Calculated properties

| Formula | Case | Method | Remark | Result |
|---|---|---|---|---|
| fluorine incorporated in place of oxygen in the amorphous In2O3 network | at an O site originally bonded to In at 2.05 Å, In at 2.11 Å, In at 2.20 Å, In at 2.23 Å | DD-PBE0 | a learned potential made the glass; not checked against measurements; one site in one model; the ion has left its site, so it's more like an interstitial near a neutral vacancy | (+/-) CTL below the CBM -0.88 eV |
| gas-phase reaction NbCl5 → NbCl4 + Cl | - | a collision-limit estimate on ωB97M-V//PBE0-D3(BJ) | not checked against measurements | log10 of an upper bound on the high-pressure rate constant in s⁻¹ at 200 °C -11.9; log10 of an upper bound on the high-pressure rate constant in s⁻¹ at 300 °C -6.8; log10 of an upper bound on the high-pressure rate constant in s⁻¹ at 400 °C -3.2 |
| melt-quenched amorphous InGaZnO4 (quench rate 3 K/ps) | In atom (bonded to 6 O at 2.15 to 2.34 Å), defect-free, quenched sample 4 | HSE06 on r2SCAN geometries | such values missed their lab check, which had only other elements; a learned potential made the glass; the sign means little, as η is near 1 | QCC C_Q for In-115 117 MHz |
| BHCl2(ads) → BCl2(ads) + H(ads) on the Rh(111) surface | - | harmonic transition-state theory on optB88-vdW//rev-vdW-DF2 | the same calculation in rev-vdW-DF2 missed its lab check on barriers | log10 k_fwd (s⁻¹) at 200 °C 13.0; log10 k_fwd (s⁻¹) at 300 °C 13.1; log10 k_fwd (s⁻¹) at 400 °C 13.1; log10 of the site-normalized backward rate constant in s⁻¹ at unit coverages, 300 °C 10.1; log₁₀ of the surface reaction probability per collision from the gas phase at 300 °C 0.0 |